Computed values

formula & symmetry & system & theory & remark & result \\
\hline
ordered Ta$_{0.4375}$Nb$_{0.5625}$ & No. 221 & v$_{Nb}^{×}$ (next to 1 Nb and 7 Ta), 32-site supercell, μ_Nb at the Nb-rich limit & r2SCAN+SOC & doubtful: it includes the strain energy of another functional's geometry & defect formation enthalpy ΔH$_{f}$ 3.15 eV \\
Os$_{7}$Yb$_{4}$Ge$_{6}$ & No. 229 & - & TASK & - & electronic density of states near the Fermi level (within about 0.4 eV) 0.757 states/eV per atom \\